DFT results

The etch step H2O2(g) → H2O (near the surface, with no covalent bond to it) + O (on a further Si and a further H), with the surface's Si-H parted (the first reaction of H2O2 near the Si-Si back bond of (*Si)Si(OH)3; once the site has reacted with 2 H2O) on H/Si(111) at a coverage of one H on every top-layer Si atom (A_cell = 1.15 nm²) was studied in RPBE//r2SCAN+rVV10 (remark: not checked against measurements), where its adsorption energy before reaction (negative if bound) equals -0.20 eV and its reaction energy (from the separated reactants to the product) equals -4.18 eV.
Within rev-vdW-DF2//r2SCAN+rVV10, the etch step (*O)3SiBr + HF(g) → (*O)2SiBrF + *OH (HF breaking the Si-O back bond) on α-cristobalite SiO2(101) surface with 4.9 single silanols/nm² (A_cell = 1.63 nm²) (remark: not checked against measurements) is found to have an adsorption energy before reaction (negative if bound) of -0.57 eV, a reaction energy (from the separated reactants to the product) of 0.74 eV and a reaction energy (from the separated reactants to the product, at the best site found) of -0.34 eV.